Calculated properties

crystal; symmetry; system; theory; result
BiScTeO6; P-31c; (0001) surface; r²SCAN+rVV10; "semilocal electron affinity 2.91 eV; semilocal ionisation energy 5.54 eV"
orthorhombic Al2SnO4 (aluminum tin oxide); No. 40; -; r2SCAN meta-GGA; bulk modulus 65 GPa
trigonal Re3Se7Br7; No. 159; As replacing Se (As_Se); the study of a defect (r²SCAN+rVV10, along one configuration coordinate); "defect's Huang-Rhys factor 9.4; room-temperature width of the acceptor's emission band 0.24 eV"
tetragonal Zr3Ir5Be2 intermetallic; No. 127; (311) surface, slab: large; BEEF-vdW, on RPBE's structures; adsorption energy of H by BEEF-vdW -0.796 eV